[PET-MAD-S 1.6 (machine-learned potential)] InS2Sb (space group #12) (remark: without LO-TO splitting): highest zone-center phonon frequency = 335 cm⁻¹
[HSE06] ordered TiCoPdGa0.5Al0.5 (space group #115): theoretical band gap = 0.00 eV
[PBEsol] NbAu (space group P4/mmm), +1% biaxial strain in the (001) plane: volume = 17.0 Å³ per atom
[HSE06] Hf6InGaN (space group F-43m): density of states within about 0.2 eV of the Fermi level = 0.603 states/eV per atom
[r2SCAN] HfRh5Y4 (space group #123), +1.5% uniaxial deformation along [001]: mean transverse strain = -0.405 %
[HSE12s] Al2TaZn (space group #123): lowest optical phonon at the zone centre (negative if imaginary) = 143.6 cm⁻¹
[OFR2] TaWS2Te2 (space group P3m1): theoretical band gap = 0.00 eV
[HSE06] O4TiV (space group #109), +2% strain along the [100] axis, no transverse cell relaxation: largest spin moment on one atom = 1.022 μB
[r2SCAN] CoFe5MnNi (space group #71) (remark: doubtful: it includes the strain energy of another functional's geometry): formation energy = 0.01 eV per atom
[PBEsol] Na3Ag3As2 (space group R-3m): extinction coefficient at 193 nm = 1.571
[MACE-MPA-0 (machine-learned potential)] Hg2U (space group #191), (0001) biaxial strain, ε = +1.2% (remark: without LO-TO splitting): highest zone-center phonon frequency = 109 cm⁻¹
[PBEsol+U] lanthanum ferrite (LaFeO3) (space group #167), udud magnetic order: largest spin moment on one atom = 3.819 μB [measured: LaFeO3 (Pnma): ordered moment 4.6 μB (for Fe)]